* low-cristobalite SiO2(101) (single-silanol coverage: 4.9 nm⁻²), band of the O-H stretch of hydrogen-bonded OH bonded to Hf and Si (one mode per cell) at the reacting site before the step O-HfBr3* + NH3 → O-HfBr2(NH2)* + HBr (earlier: HfBr4 binds at O-H and loses Br as HBr), lateral cell size 1.6 nm²: HSE06-D3(BJ) mean length of the bonds involved in the stretch 0.972 Å